compound; system; theory; remark; result
Si(001)-2×1 surface without adsorbates; "band of the Si-H stretch of SiH3 bonded to C (the lower in wavenumber of 2 such; 2 modes per cell) at the reacting site after the step SiH4(g) → SiH3* + H* (at the two atoms of one dimer (bare Si and bare C)), 2.4 nm² surface cell"; r2SCAN+rVV10; "the structure has an imaginary mode, so may not be a minimum; the product may have lower forms"; "mean length of the stretching bonds 1.489 Å; Cartesian force constant between the bond's two atoms (along the bond) 15.9 eV/Å²"
amorphous SiO2 surface model (OH coverage = 4.1 nm⁻²); band of the O-H stretch of OH bonded to Si (one mode per cell) at the reacting site after the step O-H* + SiH3(NiPr2) → O-SiH3* + HNiPr2, 1.5 nm² surface cell; GGA-PBEsol; "one small patch, and a learned potential made the glass; the product may have lower forms"; mean length of the stretching bonds 0.979 Å